Calculated properties

* Y6PTe3Se2 [C2/m]: r2SCAN+rVV10 average QTAIM atomic volume of Y 16.5 Å3, average QTAIM atomic volume of P 31.6 Å3, average QTAIM atomic volume of Te 39.8 Å3, average QTAIM atomic volume of Se 31.9 Å3
* K2Na2NpO4 [C2/m]: r2SCAN+U average QTAIM atomic volume of K 20.6 Å3, average QTAIM atomic volume of Na 9.4 Å3, average QTAIM atomic volume of Np 17.4 Å3, average QTAIM atomic volume of O 18.7 Å3
* Sr$_4$SbS$_2$ [Cmcm, no. 63]: r2SCAN+rVV10 average QTAIM atomic volume of Sr 21.8 Å3, average QTAIM atomic volume of Sb 58.7 Å3, average QTAIM atomic volume of S 37.1 Å3
* C6H26N4O10S2 [P-1]: r2SCAN+rVV10 average QTAIM atomic volume of C 8.0 Å3, average QTAIM atomic volume of H 3.9 Å3, average QTAIM atomic volume of O 17.6 Å3, average QTAIM atomic volume of N 11.8 Å3, average QTAIM atomic volume of S 3.6 Å3